fluorinated monoclinic HfO2(-111), with 18.3 F per nm², Cl atom (bonded to Ti, and to Hf of the surface) of intact adsorbed TiCl4, coverage 0.76 per nm² by r2SCAN+rVV10 (remark: the surface is metastable, as it has a lower form; partly dissociated, with a bond stretched by over 18%; a bond of the surface opens) → r(Cl-Ti) 2.73 angstrom, adsorbate–surface Cl–Hf bond length 2.46 angstrom, vertical distance above the highest heavy atom of the adsorbate-free surface 0.2 angstrom